[DFT-r2SCAN] Sr3In (Fm-3m): net spin moment = 0.00 μ_B/atom
[HSEsol] wurtzite zinc telluride: net spin moment = 0.00 μ_B/atom
[DFT-PBE] CaAuF7 (P-1): net spin moment = 0.00 μ_B/atom
[optB86b-vdW] HgSnF8 (C2/m): net spin moment = 0.00 μ_B/atom
[r2SCAN+rVV10] Cs2CeI6 (Fm-3m): net spin moment = 0.00 μ_B/atom
[DFT-r2SCAN] CsAgH2 (R-3c): net spin moment = 0.00 μ_B/atom
[DFT-r2SCAN] LiU(BO3)2 (R-3) (remark: the magnetic order is undecided): net spin moment = 0.10 μ_B/atom
[DFT-r2SCAN] LiIrB (Pnma): net spin moment = 0.00 μ_B/atom
[DFT-r2SCAN] ThFe2 (Fd-3m): net spin moment = 1.25 μ_B/atom
[r2SCAN+rVV10] Ca3Mn3SnGe2 (Cmme): net spin moment = 0.00 μ_B/atom
[DFT-r2SCAN] PdAu2In3 (Cmcm): net spin moment = 0.00 μ_B/atom
[DFT-HSE06] barium zinc tantalum oxide (P-3m1): net spin moment = 0.00 μ_B/atom
[DFT-r2SCAN] LiAsSe2 (Pnma): net spin moment = 0.00 μ_B/atom
[r2SCAN+U] cesium tetrafluoromanganate(II) (I4/mmm): net spin moment = 0.00 μ_B/atom
[r2SCAN+U] K2NiO3 (Pnma): net spin moment = 0.00 μ_B/atom
[DFT-PBE] cotunnite-type zirconium(IV) oxide: net spin moment = 0.00 μ_B/atom